DFT results

- am-InGaZnO4, O atom (bonded to 1 In, 1 Ga and 2 Zn; 3.38 Å from the defect) at an O vacancy (charge +2; the missing O was bonded to 2 In, 1 Ga and 1 Zn; nearest metals In at 2.3 Å, Zn at 2.4 Å, In at 2.5 Å, Ga at 2.8 Å and Zn at 3.3 Å): r2SCAN (remark: such values missed their lab check; a learned potential made the glass) ¹⁷O quadrupolar coupling constant C_Q 2.97 MHz, asymmetry parameter η of the electric field gradient tensor 0.87